Simulation summary

Formula & Symmetry & Functional & Result \\
\hline
ordered BaTi₀.₅Zr₀.₅O₃ & Fm3̄m & PBEsol & mass density 6.217 g/cc; mean nearest-neighbor separation 2.176 Å; lattice parameter a 8.166 Å; mean bond length between the Zr site and its 6 nearest neighbours 2.100 Å \\
HfGeO₄ & Pnc2 & PBE & mass density 8.013 g/cc; mean nearest-neighbor separation 1.894 Å; lattice parameter a 4.968 Å; b 4.798 Å; lattice constant c 5.479 Å \\
ordered Cs₀.₅Na₀.₅Cd₄As₃ & Pmmm & PBE & mass density 5.655 g/cc; mean nearest-neighbor separation 2.891 Å; lattice parameter a 4.550 Å; b 9.101 Å; lattice constant c 10.67 Å; mean first-shell distance at the As site 2.824 Å \\
HfSTe & P6̄m2 & PBE+D3(BJ) & mass density 7.626 g/cc; mean nearest-neighbor separation 2.726 Å; lattice parameter a 3.616 Å; lattice constant c 13.01 Å; mean bond length between the Hf site and its 6 nearest neighbours 2.726 Å \\